At the rVV10 level, PtNiSe$_{4}$ (space group #12) (on the lattice of PtNiS4) shows an electronic density of states near the Fermi level (within about 0.2 eV) of 0.460 states/eV per atom.
At the r²SCAN level, Ba$_{2}$HfPtO$_{6}$ (space group #225) shows a crystallographic density D$_{x}$ of 9.027 g/cm³, an average nearest-neighbor distance ⟨d$_{NN}$⟩ of 2.206 Å, an a-axis lattice constant of 8.181 Å and an average distance from the Hf site to its 6 nearest neighbors of 2.060 Å.
According to r²SCAN, In$_{2}$TaNbO$_{8}$ (space group #3) (+1.5% biaxial strain in the (010) plane, other dimensions held) has a low-frequency dielectric constant of 20.0.
At the r²SCAN+rVV10 level, WPtS3Se (space group Cm) (remark: without LO-TO splitting) shows a maximum zone-center phonon frequency (no LO-TO splitting) of 400 1/cm.
According to LAK, Mn$_{5}$Fe (space group #189) (+2.25% shear strain between [11-20] and [1-100]) has an electronic density of states near the Fermi level (within about 0.2 eV) of 1.180 states/eV per atom.
At the r²SCAN level, Ca2HgNSb (space group P4/mmm) shows a lowest ω$_{opt}$(Γ) (< 0 if imaginary) of 34.87 1/cm.
According to vdW-DF3-opt1, CaMgGa$_{3}$ (space group #119) (remark: doubtful: it includes the strain energy of another functional's geometry) has a ΔE$_{f}$ of -0.42 eV/atom.
According to PBEsol, Lu$_{4}$Ir$_{2}$AgAuC$_{2}$ (space group #139) (+2.25% shear strain between [100] and [001]) has a calculated bandgap of 0.00 eV.
According to MACE-MPA-0 (machine-learned potential), B2 CoFe (space group Pm-3m) (-2.4% biaxial strain in the (110) plane) (remark: without LO-TO splitting) has a maximum zone-center phonon frequency (no LO-TO splitting) of 253 1/cm.
At the HSE06 level, ZrAlSe (space group #129) (on the lattice of ZrGaSe) (remark: without LO-TO splitting) shows a maximum zone-center phonon frequency (no LO-TO splitting) of 393 1/cm.
At the TASK level, Cd$_{3}$SbCl$_{3}$ (space group #6) shows a hole effective mass m$_{h}$* harmonically averaged over directions of 0.321 m_e.
At the HSE06 level, Lu2Ti2O7 (space group C2/m) (+3% uniaxial strain along [001]) shows a lowest ω$_{opt}$(Γ) (< 0 if imaginary) of 102.0 1/cm.